{"formula": "Pm₂Sn₂O₇", "sg": "Fd3̄m", "xc": "r2SCAN+rVV10", "remark": "4f levels left out", "computed band gap [eV]": 3.60}
{"formula": "Zr₈O₁₅H₂", "sg": "Pmm2", "xc": "DD-r2SCANH with spin-orbit coupling", "computed band gap [eV]": 3.73}
{"formula": "GeS2", "sg": "I-42d", "xc": "DD-RSH-CAM with spin-orbit coupling", "computed band gap [eV]": 4.52, "experiment": "GeS2 (amorphous): optical gap = 3.2 eV (298 K, approximate)"}
{"formula": "Al₉O₁₂(AsO₄)", "sg": "P3", "xc": "DFT (r2SCAN)", "computed band gap [eV]": 2.72}